Simulation summary

low-density non-crystalline InGaZnO4 (mass density 4.75 g/cm³), In atom (neighbours O at 2.07, 2.07, 2.11 and 2.20 Å; nearest metal Ga at 3.21 Å; 2.62 Å from the defect) at an O vacancy (charge +2; the missing O was bonded to 3 In; nearest metals In at 2.4 Å, In at 2.6 Å, In at 2.9 Å, Zn at 3.1 Å and In at 4.0 Å) by LAK ΔSCF on r2SCAN geometries (remark: not checked against measurements; a learned potential made the glass; without the cell's charged background, about 0.2 eV higher per unit of positive charge) => EB(In 3d) − ⟨EB(In 3d, defect-free film)⟩ 0.73 eV
amorphous In-Ga-Zn oxide (In:Ga:Zn = 4:1:1), In atom (with a share of the trapped electrons; neighbours O at 2.06, 2.20, 2.25 and 2.38 Å; nearest metal In at 2.92 Å; 1.62 Å from the defect) at an O vacancy holding one H (charge -1; as H on metal; the missing O was bonded to 3 In and 1 Ga; nearest metals In at 1.6 Å, In at 1.7 Å, In at 2.5 Å, In at 3.3 Å and In at 3.4 Å) by r2SCAN ΔSCF (remark: not checked against measurements; a learned potential made the glass; it may ionize in a larger cell; metals trap two of the electrons, and in HSE06 such forms are almost never as stable as charge +1; without the cell's charged background, about 0.2 eV higher per unit of positive charge) => EB(In 3d) − ⟨EB(In 3d, defect-free film)⟩ -0.79 eV